Calculated properties

## Al7BN8 in Cm, monoclinic, interstitial ruthenium, ordered phase of the alloy
HSE06 results
closest ruthenium–nitrogen distance, charge state +3: 1.99 Å
closest ruthenium–nitrogen distance, charge state +2: 2.10 Å
closest ruthenium–boron distance, charge state 0: 1.81 Å
closest ruthenium–boron distance, charge state -1: 1.83 Å
closest ruthenium–boron distance, charge state -2: 1.86 Å

## Si2CN4 in Aea2, orthorhombic, ruthenium replacing carbon
r²SCAN results
remark: this charge state isn't settled
closest ruthenium–nitrogen distance, charge state 0: 1.73 Å
off-center displacement of Ru (charge state 0): 1.15 Å
closest ruthenium–nitrogen distance, charge state -2: 1.73 Å
off-center displacement of Ru (charge state -2): 1.16 Å